DFT results

compound & space group & system & functional & remark & result & experimental value \\
\hline
ruthenium tetraphosphide & C222$_{1}$, #20 & on the lattice of FeP4 & HSE12 & - & m$_{e}$* 0.34 mₑ & - \\
Cd$_{3}$MgS$_{2}$Se$_{2}$ & R$\bar{3}$m, #166 & - & PBEsol & - & heat of formation -0.73 eV atom⁻¹ & - \\
In$_{4}$PSb$_{3}$ & I$\bar{4}$2m, #121 & on the lattice of In4AsSb3 & r2SCAN & - & C44 31.47 GPa; ν$_{VRH}$ 0.260; polycrystalline longitudinal sound velocity 3.760 km s⁻¹; isotropic aggregate V$_{S}$ 2.142 km s⁻¹; Debye temperature derived from elastic moduli 220.0 K & - \\
Pd$_{2}$Co & C2/m, #12 & spins alternating (010) planes & HSE06 & - & magnetic moment per atom 0.00 μB/atom & - \\
Mo$_{2}$VSn$_{2}$Se$_{10}$ & P$\bar{3}$m1, #164 & - & TM & doubtful: it includes the strain energy of another functional's geometry & heat of formation -0.40 eV atom⁻¹ & - \\
CoRu$_{2}$Mn & I4/mmm, #139 & - & SevenNet-l3i5 (machine-learned potential) & not the ground state & Hill-averaged shear modulus G$_{H}$ 90.04 GPa; Young's modulus (Voigt–Reuss–Hill average) 238.6 GPa; C11 292.9 GPa; C12 161.1 GPa; C13 209.1 GPa; C33 320.5 GPa & - \\
VNbNa$_{2}$S$_{4}$ & P$\bar{6}$m2, #187 & - & PBEsol & - & mean atomic volume 16.8 Å3/atom & - \\
Hg$_{3}$Mg$_{3}$Se$_{5}$Te & P3m1, #156 & - & LDA & - & heat of formation -0.68 eV atom⁻¹ & - \\
CaSiSe$_{3}$ & Pm$\bar{3}$m, #221 & - & WC & - & theoretical bandgap 0.00 eV & - \\
SbAsSe$_{4}$ & P$\bar{1}$, #2 & - & PET-OMAD-S+D3(BJ) (machine-learned potential) & - & Hill-averaged shear modulus G$_{H}$ 11.36 GPa; Young's modulus (Voigt–Reuss–Hill average) 30.75 GPa; ν$_{VRH}$ 0.354 & - \\
tantalum disulphide & R$\bar{3}$m, #166 & -2% uniaxial strain along [11-20] & HSE03 & - & theoretical bandgap 0.00 eV & - \\
SiSb2Te4 & R3m & R3m order with 10% unlike pairs & LDA & doubtful: it includes the strain energy of another functional's geometry & configurational energy relative to the ordered R$\bar{3}$m structure containing 40% unlike pairs 10.63 meV atom⁻¹ & - \\
Cd$_{2}$STe & R3m, #160 & R3m order with 38% unlike pairs & HSE06 & - & density ρ 5.286 g cm⁻³; mean nearest-neighbour distance 2.636 Å; cell length a 4.399 Å; lattice parameter c 86.48 Å & - \\
bismuth monotelluride & Fm$\bar{3}$m, #225 & +0.75% biaxial strain in the (001) plane & r2SCAN & - & density ρ 8.159 g cm⁻³; mean nearest-neighbour distance 3.226 Å; minimum distance from Te to its nearest neighbors 3.226 Å; longest Te bond length in the first coordination shell 3.258 Å; strain component in the direction normal to (001) -0.256 % & unstrained BiTe (tsumoite, P-3m1): density 8.23 g/cm³ \\
ZnRhBa$_{2}$Se$_{6}$ & Fm$\bar{3}$m, #225 & - & MACE-MPA-0 (machine-learned potential) & - & mean atomic volume 26.3 Å3/atom & - \\
YFe2GeP & I4mm & -1.2% uniaxial strain along [110] & TPSS & - & electronic density of states near the Fermi level (within about 0.2 eV) 0.569 states/eV per atom & - \\
Y2Mn2Ga2B & C2/m & +0.5% biaxial strain in the (100) plane & r2SCAN & - & cell length a 10.43 Å; b-axis lattice constant 3.771 Å; lattice parameter c 7.134 Å; density ρ 6.200 g cm⁻³; mean nearest-neighbour distance 2.291 Å; minimum distance from Ga to its nearest neighbors 2.450 Å & - \\
GaAgSe$_{2}$O$_{8}$ & C2/m, #12 & +3.6% uniaxial strain along [001], other dimensions held & r2SCAN & - & m$_{e}$* 0.42 mₑ & - \\
Al$_{5}$Co$_{2}$ & P6$_{3}$/mmc, #194 & -0.8% biaxial strain in the (11-20) plane & PBEsol & - & theoretical bandgap 0.00 eV & - \\
Cu$_{2}$Pt$_{5}$Zr & I4/mmm, #139 & - & PBEsol & - & theoretical bandgap 0.00 eV & - \\
Cs$_{2}$SiAsP & Ima2, #46 & - & HSE12s & - & theoretical lowest direct bandgap 2.296 eV & - \\
PbScBa$_{6}$O$_{2}$ & I4/mmm, #139 & - & r2SCAN & - & electronic density of states near the Fermi level (within about 0.4 eV) 1.061 states/eV per atom & - \\
RuRb$_{4}$O$_{4}$ & C2/m, #12 & - & PBEsol & - & mean atomic volume 20.9 Å3/atom & - \\
C$_{12}$H$_{10}$Br$_{2}$CdN$_{2}$O$_{4}$ & P$\bar{1}$, #2 & - & HSE06+D3 & - & density ρ 2.359 g cm⁻³; mean nearest-neighbour distance 1.275 Å; cell length a 3.868 Å; b-axis lattice constant 6.788 Å; lattice parameter c 14.20 Å; average distance from the Br site to its 6 nearest neighbors 2.846 Å & - \\
YCu4Al2 & I4/mmm & -1.2% biaxial strain in the (001) plane & r2SCAN & - & strain component in the direction normal to (001) 0.526 % & - \\
fcc Rn & - & started as R-3m & DD-r2SCANH & - & theoretical bandgap 8.28 eV & - \\
C20H20S2 & P-1 & - & HSE06+D3 & doubtful & directional harmonic mean hole mass ⟨1/m$_{h}$*⟩⁻¹ 6.472 mₑ & - \\
elpasolite Cs2KAlF6 & Fm-3m & - & HSE06 & - & theoretical bandgap 9.23 eV & - \\
PbTeWO$_{6}$ & P3, #143 & - & PBEsol & - & Hill-averaged shear modulus G$_{H}$ 29.57 GPa; Young's modulus (Voigt–Reuss–Hill average) 74.89 GPa; C11 142.8 GPa; C12 74.62 GPa; C13 25.52 GPa & - \\
Al$_{2}$Ga$_{4}$N$_{5}$As & Cm, #8 & - & r2SCAN & - & density ρ 5.204 g cm⁻³; mean nearest-neighbour distance 1.970 Å; cell length a 12.26 Å; b-axis lattice constant 3.294 Å; lattice parameter c 7.822 Å; conventional unit cell angle β 105.0 deg & - \\
cadmium aluminum oxide & P2$_{1}$/m, #11 & -1% biaxial strain in the (001) plane & PBEsol & - & theoretical lowest direct bandgap 2.500 eV & - \\
CdAs2 & I4122 & +2% biaxial strain in the (110) plane & r2SCAN & - & 50th-percentile optical transition energy 3.225 eV; E$_{strain}$ 5.949 meV atom⁻¹; average in-plane stress (tensile positive) 1.945 GPa & - \\